With DFT-PBEsol, we obtain for Cu substituting for Al at the Σ3 (111)[1-10] symmetric tilt grain boundary in NiAl with the CsCl structure (0.57 nm² per solute atom) (remark: not checked against measurements) a ΔE_seg for the lowest-energy segregation site, bulk NiAl substitutional reference (negative = attractive) of 0.00 eV.